The initial uptake of bis(ethylbenzene)molybdenum after the inhibitor butanal (100 Pa; a layer with a one-molecule gap in each cell wherever it stays) on pristine Mo(110) compared with an amorphous Si3N4 surface carrying 4.3 NH2 and 4.3 NH groups per nm² (P_prec = 10 Pa) was studied in transition-state theory on optB88-vdW//r2SCAN+rVV10 (no better than guessing on published processes) (remark: r2SCAN+rVV10 missed its lab check on sticking probabilities; first steps on ideal surfaces, not a film's selectivity; one patch of a glass that a learned potential made; the slab has a lower form; this approach missed its lab check on selectivity; uptake on Mo(110) may be too high; uptake on Si3N4 is rough), where its orders of magnitude by which uptake on Mo(110) is faster than on Si3N4 at 150 °C equals -1.7, its orders of magnitude by which uptake on Mo(110) is faster than on Si3N4 at 250 °C equals -1.2 and its orders of magnitude by which uptake on Mo(110) is faster than on Si3N4 at 350 °C equals -0.9.